Compound  Case  Method  Remark  Ground-state QTAIM charge of Hf [e]  Bader charge of Hf with the core hole (hole charge included) [e]
fluorinated monoclinic HfO2(-111), with 18.3 F per nm²  surface Hf atom (bonded to 3 F and 4 O, and to O of the adsorbate; 2.7 Å below the adsorbate-free surface's top heavy atom) beside adsorbed atomic O, coverage 0.76 per nm²  r2SCAN on r2SCAN+rVV10 geometries  the surface is metastable, as it has a lower form; a bond of the surface opens  2.69  2.86